DFT results

- TiNiCuAl [Imm2]: hybrid DFT (HSE06) volume per atom 13 Å³ per atom